DFT (r2SCAN) run on Pt₂Cu₃Au₃ in P2/m, No. 10, P2/m order with 53% unlike pairs (remark: doubtful: two programs disagree under PBEsol) finished: optical constant n at 193 nm = 1.506
SOGGA run on Ba₂GeS₃ in C2/c, No. 15 (remark: doubtful) finished: optical constant n at 193 nm = 1.736
MS-B86bl run on CdPbSeTe in P4/nmm, No. 129, at 2 GPa finished: optical constant n at 193 nm = 1.263, k at 193 nm = 1.750
DFT-PBEsol run on Ag₄CuAl₅ in P4/mmm, No. 123 (remark: doubtful: two programs disagree under PBEsol) finished: optical constant n at 193 nm = 0.880
DFT (r2SCAN) run on CdHfSi₂O₇ in C2, No. 5 (remark: doubtful: two programs disagree under PBEsol) finished: optical constant n at 193 nm = 2.310
LAK run on ZrRuSi in P-62m, No. 189, +4.5% uniaxial strain along [11-20] finished: optical constant n at 193 nm = 1.857, k at 193 nm = 1.815
DFT-PBEsol run on Ag3Sn in P63/mmc (remark: doubtful: two programs disagree under PBEsol) finished: optical constant n at 193 nm = 0.952
DFT-PBEsol run on Au6ZnGa in Fmmm (remark: doubtful) finished: optical constant n at 193 nm = 1.730
DFT-PBEsol run on Au3InSb2 in Cmcm (remark: doubtful: two programs disagree under PBEsol) finished: optical constant n at 193 nm = 0.960
DFT (r2SCAN) run on ScAuGa in P-6m2, No. 187 (remark: doubtful: two programs disagree under PBEsol) finished: optical constant n at 193 nm = 1.397
DFT-PBEsol run on AuGeSb in F-43m, No. 216 (remark: doubtful: two programs disagree under PBEsol) finished: optical constant n at 193 nm = 0.795
hybrid DFT (HSE06) run on CsClF6 in R-3 (remark: doubtful: two programs disagree under PBEsol) finished: optical constant n at 193 nm = 1.466, k at 193 nm = 0.000
DFT-PBEsol run on Ga4Al4P5As3 in Pmm2 finished: optical constant n at 193 nm = 1.172, k at 193 nm = 2.796, long-wavelength index of refraction (isotropic average) = 3.200
DFT-PBEsol run on Pd₄Cu₂InGa in I4/mmm, No. 139 (remark: doubtful: two programs disagree under PBEsol) finished: optical constant n at 193 nm = 1.355
DFT-PBEsol run on SrNbF₆ in Fm-3m, No. 225, -3.6% uniaxial strain along [110] (remark: doubtful: two programs disagree under PBEsol) finished: optical constant n at 193 nm = 2.071
DFT-PBEsol run on TiRuPt₂Si₅ in P3m1, No. 156 (remark: doubtful: two programs disagree under PBEsol) finished: optical constant n at 193 nm = 2.003